Within HSE06, Nb2O5 (C2/m) is found to have a mean distance from Nb to its 5 nearest neighbours of 1.921 Å.